First-principles data

Task: estimate the HSE06 hybrid DFT result for Ta₂Ni (space group I4/mmm) (on the lattice of Ta2Pt).
Answer: density of electronic states g(E) within roughly 0.2 eV on either side of the Fermi level 0.769 states/eV per atom and average Fermi velocity 5.330 10⁵ m/s

Task: estimate the vdW-DF2 result for K₂VCl₅Br (space group I4mm).
Answer: density of electronic states g(E) within roughly 0.2 eV on either side of the Fermi level 0.677 states/eV per atom, electron spin polarization in an energy window around EF 100 % and highest spin moment of any atom 1.050 μ_B

Q: What does vdW-DF3-opt1 give for Mg₄IrPtIn₂ (space group P6̄m2)?
A: The density of electronic states g(E) within roughly 0.2 eV on either side of the Fermi level is 0.512 states/eV per atom.

Q: What does LDA (VWN) give for Mn₂FePtPd₂ (space group P4mm) (remark: not the ground state)?
A: The density of electronic states g(E) within roughly 0.2 eV on either side of the Fermi level is 0.678 states/eV per atom, the electron spin polarization in an energy window around EF is -54.60 % and the highest spin moment of any atom is 3.849 μ_B.